Computed values

- Ge1 Si9 W5 (#44), uniaxial [010] strain of -3.6%, laterally clamped: DFT (PBEsol) density of electronic states g(E) within roughly 0.4 eV on either side of the Fermi level 0.153 states/eV per atom, axial stress under uniaxial loading (tensile positive) -16.79 GPa
- KLiTa2O6 (R32): DFT (PBEsol) (remark: doubtful) lattice parameter c 13.71 Å